Computed values

According to r²SCAN+SOC, MgPd4Zn3 (space group P4/mmm) has a DOS near E_F (about ±0.4 eV) of 0.249 states/eV per atom.

At the DFT-HSE06 level, the point defect V_Nb^0 (site 3 of 3) in TiNb5C6 (space group No. 12) (36-atom host supercell) shows a DOS near E_F (about ±0.4 eV) of 0.235 states/eV per atom.

At the DFT-HSE06 level, a neutral Mo-on-Co antisite (site 2 of 2) in MoCo6Al (space group P-6m2) (24-atom cell) shows a DOS near E_F (about ±0.4 eV) of 0.358 states/eV per atom, a spin polarization near E_F of 4.18 %, a net spin magnetisation per cell of 24.51 Bohr magnetons and a largest atomic spin magnetic moment of 1.815 Bohr magnetons.

At the DFT-PBEsol level, RhMg2Si (space group No. 194) (remark: doubtful) shows a DOS near E_F (about ±0.4 eV) of 0.229 states/eV per atom.

According to BEEF-vdW, Ag substituting for Cu (site 1 of 4) in Mg3YCu8 (space group Cm) (1 in 24) has a DOS near E_F (about ±0.4 eV) of 0.457 states/eV per atom.

At the DFT-HSE06 level, the point defect H_i^0 in Ga4In4Mg (space group No. 139) (27-atom host supercell) shows a DOS near E_F (about ±0.4 eV) of 0.351 states/eV per atom.

At the DFT-r2SCAN level, HfCo4As2 (space group P42/mnm) shows a DOS near E_F (about ±0.4 eV) of 0.620 states/eV per atom, a spin polarization near E_F of -48.78 % and a largest atomic spin magnetic moment of 1.570 Bohr magnetons.

At the DFT-PBEsol level, the point defect Mg_Mn in Cu4PdMn (space group No. 216) (1 out of 4) shows a DOS near E_F (about ±0.4 eV) of 0.453 states/eV per atom, a spin polarization near E_F of -15.06 %, a net spin magnetisation per cell of 12.8 Bohr magnetons and a largest atomic spin magnetic moment of 3.982 Bohr magnetons.